DFT results

Task: estimate the rVV10 result for C6Cl6 (space group P21/c).
Answer: electron effective mass m* 0.72 m0

Q: What does DFT (PBEsol) give for C₆Si₅Sn (space group R3, #146) (-3% uniaxial deformation along [0001], cell otherwise fixed) (remark: doubtful)?
A: The electron effective mass m* is 0.33 m0.